First-principles data

r2SCAN predicts that PdF2 in Cmmm has a net magnetization of 0.00 μB per atom.
r2SCAN+U predicts that CoHfBr$_{5}$F in P2$_{1}$ has a V/N of 29.8 Å^3/atom.
a study of an altermagnet's splitting in HSE06 (with r2SCAN+U's k-mesh correction) gives Li$_{3}$NiMn$_{2}$F$_{12}$ (lithium nickel manganese fluoride) in I4$_{1}$md (remark: from a coarse k-mesh) an average altermagnetic spin splitting (HSE06) of 0.084 eV.
PBE gives CrMo$_{2}$O$_{6}$ (chromium molybdenum oxide) in P4$_{2}$/mnm a shear modulus of 120 GPa and a Young's modulus of 310 GPa.
r2SCAN+rVV10 gives CsCuHg$_{2}$Se$_{3}$ (cesium copper mercury selenide) in Ama2 a first-step O$_{2}$ uptake by mass of 0.8 %.
HSE06 gives CaZn$_{2}$As$_{2}$ (calcium zinc arsenide) in P$\bar{3}$m1 a calculated E$_{g}$ (direct) of 1.23 eV and a density ρ of 5.04 g/cc. Experiment gives it a density of 5.06 g/cm³ (CaAl2Si2 type, X-ray density, X-ray diffraction).
PBE predicts that MgHf2Ga2 in P4/mbm has a density ρ of 9.09 g/cc, a cohesive energy per atom of 4.29 eV/atom and an electronic DOS g(E$_{F}$) of 0.38 per eV per atom.
HSE06 predicts that Li$_{9}$BN$_{4}$ in C2/m has a V/N of 9.5 Å^3/atom.
r2SCAN+rVV10 predicts that Gd(OH)$_{3}$·H$_{2}$O in P2$_{1}$ has a net magnetization of 0.00 μB per atom.
r2SCAN predicts that rutile ZnF$_{2}$ has a calculated E$_{g}$ (direct) of 4.28 eV. Experimentally, it has a band gap of 7.0 eV.
r2SCAN gives LuRuO4 in Pca21 a formation energy from the elements of -2.21 eV/atom.
PBEsol+U+V predicts that MgNiO2 in C2/m (element: Ni) has an average linear-response Hubbard U of 7.40 eV, a metal–ligand Hubbard ⟨V⟩ (LR) of 0.73 eV and a PBEsol+U+V d-orbital weight at the VBM of 13 %.
PBE predicts that La2NCl3 in Ibam has a density ρ of 4.39 g/cc, a signed distance to the hull of all other phases (positive above) of -83 meV/atom and a cohesive energy per atom of 5.25 eV/atom.
r2SCAN predicts that the Na-Fe-Al compound NaFe$_{4}$Al$_{8}$ in I4/mmm has a highest magnetic moment on any atom of 2.11 μB, a μ_0M_s of 0.48 T, an absolute spin polarisation at the Fermi level of 21 % and a lowest energy among non-FM spin configurations, referenced to FM of 24 meV per magnetic atom.
HSE06 gives MnSnF$_{8}$ (manganese tin fluoride) in Cmmm a calculated E$_{g}$ (direct) of 3.49 eV.
r2SCAN+U predicts that Ca2BiCrO6 in Cmc21 has a V/N of 14.5 Å^3/atom.